DFT results

optB88-vdW//rev-vdW-DF2 predicts that the reaction MoBr4* → MoBr3* + Br* on Si-terminated tetragonal MoSi2(112) precovered with 6.5 CH3 per nm² (1.24 nm² cell) (remark: the same calculation in rev-vdW-DF2 missed its lab check on clean surfaces' barriers; the surface itself rearranges; the layer rearranges into a higher form than its reference, and a lower one may exist; an adsorbed state may be short-lived; the layer has a lower arrangement that the search missed; may include a further rebuilding of the surface) has an energy barrier for the surface reaction from the adsorbed initial state of 0.98 eV.
RPBE//rev-vdW-DF2 predicts that the reaction CCHCHCHCCC* → CCHCHCHC* + C2* on Al/Ru-terminated RuAl(110) has an energy barrier for the surface reaction from the adsorbed initial state of 0.73 eV.
optB88-vdW//rev-vdW-DF2 gives Rh(CH2CHCH2)3* → Rh(CH2CHCH2)2(CH2CHCH)* + H* on Rh(111) precovered with 5.1 H/nm² (simulation cell of 1.57 nm² in the surface plane) (remark: the same calculation in rev-vdW-DF2 missed its lab check on clean surfaces' barriers; the barrier may be far too high, as the path may not begin at the reactant's lowest pose; the barrier may be too low, as DFT didn't follow the whole path) an energy barrier for the surface reaction from the adsorbed initial state of 1.00 eV and a ΔΔE_TS (covered − clean, each vs. gas phase) of -0.12 eV.
rev-vdW-DF2 gives the reaction Al(N(CH3)2)2(Me-amd)* → Al(N(CH3)2)2* + Me-amd* on Al/Cu-terminated θ-CuAl2(101) (Me-amd: N,N'-dimethylacetamidinate) (remark: this method missed its lab check; the surface itself rearranges) an energy barrier for the surface reaction from the adsorbed initial state of 0.58 eV and a transition-state energy relative to the gas-phase reactant of -1.66 eV.
optB88-vdW//rev-vdW-DF2 gives HCOOH(a) → COOH(a) + H(a) on the Ru(0001) surface with a preadsorbed fluorine density of 11.8 atoms/nm² (simulation cell of 1.02 nm² in the surface plane) (remark: the same calculation in rev-vdW-DF2 missed its lab check on clean surfaces' barriers) an energy barrier for the surface reaction from the adsorbed initial state of 1.72 eV, an E_TS − E(separately adsorbed products) of 0.52 eV and a ΔΔE_TS (covered − clean, each vs. gas phase) of 0.83 eV.
optB88-vdW//rev-vdW-DF2 predicts that the reaction Ni(Me-amd)2* → Ni(CH3NC(CH3)NCH2)(Me-amd)* + H* on Al/Ni-terminated NiAl(110) precovered with 21.9 Ni per nm² (1.64 nm² cell, Me-amd: N,N'-dimethylacetamidinate) (remark: the same calculation in rev-vdW-DF2 missed its lab check on clean surfaces' barriers; the surface itself rearranges; the program warned about an electronic state) has an energy barrier for the surface reaction from the adsorbed initial state of 0.71 eV.
optB88-vdW//rev-vdW-DF2 gives the reaction IrCl(CO)3* → IrCl(CO)2* + CO* on Al/Ir-terminated IrAl(110) precovered with 5.9 CH3 per nm² (simulation cell of 1.02 nm² in the surface plane) (remark: the same calculation in rev-vdW-DF2 missed its lab check on clean surfaces' barriers) an energy barrier for the surface reaction from the adsorbed initial state of 0.39 eV, a transition-state energy relative to the gas-phase reactant of -2.10 eV and a ΔΔE_TS (covered − clean, each vs. gas phase) of 0.74 eV.
optB88-vdW//rev-vdW-DF2 gives the reaction SiHCH3* → CH3* + SiH* on Si/Ti-terminated Ti5Si3(0001) (remark: the same calculation in rev-vdW-DF2 missed its lab check; the program warned about an electronic state; the barrier may be too low, as DFT didn't follow the whole path) an energy barrier for the surface reaction from the adsorbed initial state of 1.03 eV.